Computed values

## gaseous InI2, name: indium diiodide
B2GP-PLYP-D3(BJ)//ωB97X-D3(BJ) results
remark: not checked against measurements
ionization energy without geometry relaxation: 8.00 eV
AIE: 7.34 eV
adiabatic electron affinity Eea: 3.26 eV

## bare Mo(110), dicarbonyl(methylcyclopentadienyl)(nitrosyl)molybdenum adsorbed on a full inhibitor layer of (dimethylamino)trimethylsilane (bound by SiMe3(NMe2) → SiC5H14N* + ½ H2; 2.0 per nm²), 1.54 nm² cell
r²SCAN+rVV10 results
remark: it binds more strongly between the inhibitors
d_min(C_molecule–H_inhibitor): 2.65 Å
height of the precursor's Mo relative to the undisturbed layer's topmost non-H atom: 2.0 Å
net Bader charge on the adsorbed molecule: -0.15 e

## gas-phase abstraction Ru(cymene)(chd) + H → Ru(cyclo[CH2CHCHCHCHCH])(cymene) + H2, chd: 1,3-cyclohexadiene, cymene: p-cymene
r²SCAN-D4//ωB97X-D3(BJ) results
remark: the same calculation in ωB97M-V missed its lab check on transition metals' reaction enthalpies
enthalpy change of the reaction at 298 K: -84.9 kJ/mol

## OH-terminated amorphous SiO2 (4.1 OH nm⁻²), etch step (*O)3Si(OH) + H2O(g) + H2O(g) → (*O)2Si(OH)2 + *OH + H2O(g) (H2O breaking the Si-O back bond, with a second H2O as the proton's relay), reacting Si initially has O nearest neighbors at 1.60, 1.63, 1.64 and 1.64 Å and loses its bond to the one at 1.64 Å, 1.45 nm² cell
HSE06-D3(BJ)//r²SCAN+rVV10 with a ωB97M-V cluster correction results
remark: not checked against measurements; one patch of a glass that a learned potential made; one site of one small amorphous model; the surface is metastable, as it has a lower form
coadsorption energy E_coads of both reactant molecules (negative = bound): -1.31 eV
net energy change from isolated reactants to isolated products: -0.46 eV
final-state energy relative to the separated reactants (products still adsorbed): -0.82 eV

## vacuum-separated ZrO2 (111) slab containing 5 cation planes and constructed from the non-centrosymmetric orthorhombic structure (space group Pca2_1), bulk polarization along c, N in place of O on the positive termination and H⁺ bound to the negative one, 1 of each per 46 Å² cell
one-shot HSE06 on r²SCAN+rVV10 orbitals and geometries results
remark: not checked against measurements; sensitive to the arrangement of H; the k-mesh can miss a band edge
Eea relative to the bulk conduction-band edge (positively polarised face): 1.99 eV
electron affinity from the bulk CBM at the negative polar surface: 1.58 eV

## isolated neutral Ni–Cd diatomic system, spin-polarized (unrestricted), lowest state found
scalar-relativistic r²SCAN results
N↑ − N↓ at 1.5 Å separation: 0.00
N↑ − N↓ at 1.6 Å separation: 0.00
N↑ − N↓ at 2 Å separation: 2
N↑ − N↓ at 2.2 Å separation: 2
N↑ − N↓ at 2.4 Å separation: 2

## paratellurite (TeO2), Nb-on-Te substitution
r2SCAN results
Bader charge on Nb for defect charge state q = +1: 2.79 e
Bader charge on Nb for defect charge state q = -1: 2.81 e

## GaN [P63mc], In substituting for Ga at a mixed (a+c) threading dislocation, slip vector 1/3⟨11-23⟩, slip plane (1-100), line sense [0001], minimum-energy core found, single defect in a cell 10.4 Å long along the line
HSE06 on r²SCAN geometries results
remark: not checked against measurements
most stable charge state at the dislocation core with the Fermi level at mid-gap: 0.00 e
lowest-formation-energy charge state in the bulk crystal, EF at midgap: 0.00 e

## oxygen atom at a regular site near the amorphous HfO2/amorphous In2O3 interface, 0.5 Å into the amorphous In2O3 from interface 2, total charge +1, reaction: O-H → H on another O, sought towards the channel's middle
r2SCAN results
remark: one path at one site in one model; the products have a lower arrangement; only H's modes are counted; not checked against measurements
zero-point energy of the transition state minus that of the reactant state, with hydrogen: -0.140 eV
ΔZPE of the forward barrier for D: -0.099 eV
zero-point energy correction to the reverse barrier for hydrogen: -0.135 eV
zero-point energy correction to the reverse barrier for deuterium: -0.095 eV
zero-point energy correction to the reaction energy, with hydrogen: -0.005 eV
ΔE_ZPE (reaction, D): -0.004 eV

## pristine Ir(111), O atom (bonded to C and Si, and to Ir of the surface; one of 2 alike) of intact adsorbed Si(OEt)4, surface concentration Γ = 0.98 nm⁻²
RPBE ΔSCF on r²SCAN+rVV10 geometries results
remark: its lab check passed, but had no case like this
O 1s XPS peak position on a Fermi-referenced binding-energy scale calibrated with one measured line: 532.20 eV

## bare C54-phase TiSi2(001), surface Ti atom (bonded to 6 Si, and to O of the adsorbate; level with the adsorbate-free surface's top heavy atom) beside adsorbed atomic O, surface concentration Γ = 0.64 nm⁻²
r²SCAN+rVV10 results
remark: the thin slab distorts; the surface is metastable, as it has a lower form
minimum bond distance r_min(Ti–Si): 2.54 Å
longest Ti–Si bond length: 2.93 Å
substrate–adsorbate bond distance d(Ti–O): 1.88 Å

## zinc-blende SiGe [F-43m], Ta on Si's site, an ordered alloy, net spin 0 μB at charge +1 and 1 μB at charge 0, in a metastable form at charge +1
DD-r²SCAN results
remark: such values missed their lab check
classical (Franck-Condon) emission energy for radiative electron capture at charge +1: 0.98 eV
vertical photoionization energy for electron emission from charge state 0: 1.04 eV
classical (Franck-Condon) emission energy for radiative hole capture at charge 0: 0.06 eV
vertical photoionisation energy for hole release from charge state +1: 0.12 eV

## gas-phase reaction Zr(OMe)3(OEt) → Zr(OH)(OMe)3 + C2H4
ωB97M-V//PBE0-D3(BJ) results
remark: not checked against measurements
reaction enthalpy ΔHr at T = 298 K: 60.8 kJ/mol
ΔrG (298 K, 1 bar): 10 kJ/mol
ΔrG (500 K, 1 bar): -26 kJ/mol
ΔrG (700 K, 1 bar): -62 kJ/mol

## amorphous InZnO_x (In/Zn = 1/1), O atom (bonded to 3 In; 1.50 Å from the defect) at interstitial H (charge +1; as a hydroxyl; nearest metals Zn at 2.2 Å, Zn at 2.4 Å, Zn at 2.5 Å, In at 2.6 Å and In at 2.7 Å)
r2SCAN results
remark: such values missed their lab check; a learned potential made the glass; includes a lasting rearrangement of the glass
C_Q(¹⁷O): 3.97 MHz
quadrupolar asymmetry parameter ηQ: 0.59

## shorted metal/Al0.75Sc0.25N/metal structure ((0001)-oriented wurtzite film, Hf(0001) electrodes), 8-cation-layer film, minority cations ordered in zigzag chains, hcp-Hf electrodes strained to the film lattice, monodomain
RPBE on r²SCAN+rVV10 geometries results
remark: not checked against measurements; an interface reacted
out-of-plane electric field Ez inside the film (negative if antiparallel to P): 4.2 MV/cm

## an adlayer of atomic N on Ru(0001), 1.02 nm² cell
optB88-vdW//rev-vdW-DF2 results
average formation energy per adsorbate at a coverage of 13.8 nm⁻², relative to gas-phase N2: 0.04 eV
average formation energy per adsorbate at a coverage of 15.7 nm⁻², relative to gas-phase N2: 0.27 eV

## Pca21-phase ZrO2 doped with 6.25% Gd and 6.25% Sc (cation-site basis) and containing 3.12% compensating O vacancies (O-site basis), σ = 0, Zr28Gd2Sc2O62 SQS (one configuration), homogeneous P reversal through Pbcm, O anions traversing the metal planes
PBEsol results
remark: the same calculation in r2SCAN+rVV10 missed its lab check; a more distorted form of the stress-free polar phase is lower; real films switch at far lower fields
intrinsic coercive field from the maximum slope of the switching path, forward: 16.9 MV/cm
homogeneous-switching coercive field from the path's steepest slope, backward: 16.9 MV/cm

## InGaZnO4 [P2/m], W on Ga's site, with its cations ordered, net spin 0 μB at charge +3 and 1 μB at charge +2
HSE06 results
remark: from an extrapolated curve; such barriers missed their lab check, and real ones can be far lower
classical electron trapping barrier from configuration-coordinate potential energy curves, defect charge +3 before capture: 0.02 eV
electron capture barrier from Marcus theory (initial charge state +3): 0.02 eV
Marcus activation energy for hole capture by the defect in charge state +2: 0.32 eV

## amorphous In-Ga-Zn-O (In:Ga:Zn = 1:2:1), O atom (bonded to 1 In and 2 Ga at 1.85 to 2.22 Å), non-defective cell, melt-quench realization 2
LAK on r²SCAN geometries results
remark: such values missed their lab check; a learned potential made the glass
C_Q(¹⁷O): 5.99 MHz

## hexagonal ZnO (P63mc) with Sb substituting for 6.25% of the Zn atoms (2.6×10²¹ cm⁻³), periodic array of neutral dopants, at the undoped r2SCAN lattice, site symmetry 1, no spin-orbit coupling
HSE06 on r²SCAN geometries results
remark: not checked against measurements; another form is close in energy, and other methods may prefer it; its carriers are neither clearly free nor bound
calculated mean in-gap impurity-band position ⟨EIB⟩ − E_VBM: 0.60 eV
calculated low-energy edge of the impurity band in the forbidden gap, measured from the VB top: 0.12 eV
calculated E_max(in-gap impurity band) − Ev: 0.77 eV
fractional occupancy f of the in-gap impurity band: 100 %
degree of localisation on Sb of the impurity band in the gap: 26 %
degree of localisation of the in-gap impurity band on the atoms neighbouring Sb: 56 %

## YCuIn [P-62m], crystal structure from r2SCAN
r²SCAN + Boltzmann transport with a constant mean free path results
remark: this method missed its lab check; so anisotropic that a polycrystal's value can lie far from the mean
ordinary Hall coefficient R0 at 295 K in a weak field parallel to a (negative for electron-like carriers): 1.95 ×10⁻¹⁰ m³/C
ordinary Hall coefficient R0 in the low-field limit (T = 295 K, H ∥ c, negative for electrons): 16.8 ×10⁻¹⁰ m³/C
ordinary RH at 295 K (low-field limit, directional average, negative if electron-like): 6.90 ×10⁻¹⁰ m³/C

## porous organosilicate glass (SiCOH) with a CH3:Si ratio of 2:3 (Si27C18O45H54 model), reaction Si-O + H2 → Si-H + H-O of one molecule with one Si-O bond, single site chosen for a low-energy TS and product: bond length 1.64 Å, Si under attack bound to 3 O and 1 C, departing O bound to 2 Si with a bond angle of 128°
rev-vdW-DF2 on r²SCAN+rVV10 geometries results
remark: the same calculation in r2SCAN+rVV10 missed its lab check on reaction energies; the glass is a bond-switching model
ΔrE relative to the infinitely separated molecule and glass, negative if exoergic: 0.90 eV

## Ru_5 cluster supported on a MoSe2 monolayer, most stable horizontal arrangement
r²SCAN+rVV10 results
remark: the flat form isn't level
shortest Ru-Ru bond length in the cluster: 2.28 Å
shortest bond length to surface Se: 2.29 Å
qB(cluster): 0.51 e
net Hirshfeld spin moment of the cluster: 0.0 μB
cluster adhesion energy referenced to the unrelaxed gas-phase cluster in its supported shape (positive means bound): 5.03 eV

## amorphous In-Ga-Zn-O (In:Ga:Zn = 4:2:3), O atom (bonded to 1 In, 1 Ga and 2 Zn; 2.94 Å from the defect) at an O vacancy holding one H (charge +1; as H on metal; the missing O was bonded to 3 In; nearest metals In at 2.0 Å, In at 2.2 Å, In at 2.2 Å, Ga at 3.0 Å and Zn at 3.1 Å)
r2SCAN results
remark: not checked against measurements; a learned potential made the glass; without the cell's charged background, about 0.2 eV higher per unit of positive charge; with the core hole its sign may differ
initial-state contribution to the O 1s binding energy shift from the average over O atoms in the defect-free film: -0.12 eV
O 1s binding energy shift without final-state effects, relative to the same atom in the absence of the defect: 0.18 eV

## bare GaSb(110) surface, surface Ga atom (bonded to 3 Sb; 0.8 Å below the surface's top heavy atom; one of 6 alike)
r²SCAN ΔSCF on r²SCAN+rVV10 geometries results
remark: the substrate's Ga line converged slowly; less sure, as electrons probably drifted into a level that the hole pulls down
gallium 2p3/2 core-electron binding energy shift (ΔCEBE) from the same level in the substrate: 0.27 eV
core-hole screening contribution to the Ga 2p3/2 BE shift relative to the substrate signal: 0.12 eV

## product complex for the gas-phase ligand-exchange reaction In(CH3)3 + SiH2Cl2 → In(CH3)2Cl + SiH2ClCH3, spin multiplicity 1
ωB97X-D3(BJ) results
In–C distance (bond broken in the reaction): 4.14 Å
Mayer bond order of the In–C bond broken in the reaction: 0.00
Si–Cl distance (bond broken in the reaction): 3.57 Å
Mayer bond order of the Si–Cl bond broken in the reaction: 0.03
In-Cl bond distance (bond that forms during the reaction): 2.39 Å
Mayer bond order (MBO) of the In–Cl bond created during the reaction: 0.82

## dissociative ionization of gaseous WCl2Br2 into WCl2Br + Br⁺ + 2 e⁻ by electron impact
B2GP-PLYP-D3(BJ)//ωB97X-D3(BJ) results
remark: not checked against measurements
Eth (thermochemical, 0 K): 15.07 eV

## nitrogen substituted on the oxygen site at the 180° domain wall on (010) in ferroelectric Pca2_1 HfO2, opposite tetragonal distortion in the two domains, polar layers in registry, Pbca at the wall, q = -1, defect at (0.25, 0.75, 0.25) in the paraelectric parent cell, 3-fold O site, areal defect density 1/(53 Å²)
r²SCAN+rVV10 results
remark: not checked against measurements; uncorrected for its images' field, which can attract the wall
defect-to-DW binding energy (positive means attraction): 0.049 eV
abs(E_domain 1 − E_domain 2) of the defect: 0.000 eV

## F_i defect in amorphous In-Ga-Zn oxide, cation ratio In:Ga:Zn = 1:3:2, electron chemical potential at the CBM, ½F2 as the reservoir
HSE06 (relaxed in HSE06) results
remark: a learned potential made the glass; not checked against measurements
site-to-site standard deviation of the formation energy in charge state -1: 0.20 eV

## reaction Rh(EtCp)(CO)* → Rh(CO)* + (EtCp)* on Rh(111)
harmonic transition-state theory on rev-vdW-DF2 results
remark: this method missed its lab check on barriers; DFT didn't follow the whole path
log10(kf/s⁻¹) at 200 °C: 6.6
log10(kf/s⁻¹) at 300 °C: 7.7
log10(kf/s⁻¹) at 400 °C: 8.4
log₁₀(k_−1/s⁻¹), reverse step, per site with θ = 1 for each reacting adsorbate, T = 300 °C: 7.4

## CsCl-type RuSi(110) with a thin melt-quenched TiN cap, 44 atoms/nm² layer, averaged over 2 samples, 96 Å² surface cell
PBEsol + Boltzmann transport results
remark: the same calculation in r2SCAN missed its lab check on pure metals; a learned potential made the layer; so thin a layer can crystallize, which makes the result depend on the cell; a wider cell would probably scatter more
fraction of drift momentum lost in surface scattering, 1 - p (0 if specular): 0.556
thickness-normalized surface resistivity contribution, Δρ·t per surface, thick film, current-direction average: 17.26 μΩ cm nm
excess resistivity × film thickness per surface, thick-film limit, for current flow along [001]: 14.17 μΩ cm nm
excess resistivity × film thickness per surface, thick-film limit, for current flow along [1-10]: 20.36 μΩ cm nm

## the reaction CHNH* → CH* + NH* on Si-terminated Mo5Si3(110)
harmonic transition-state theory on rev-vdW-DF2 results
remark: this method missed its lab check on barriers
log10(kf/s⁻¹) at 200 °C: 3.7
log10(kf/s⁻¹) at 300 °C: 5.5
log10(kf/s⁻¹) at 400 °C: 6.7
log₁₀(k_−1/s⁻¹), reverse step, per site with θ = 1 for each reacting adsorbate, T = 300 °C: -2.6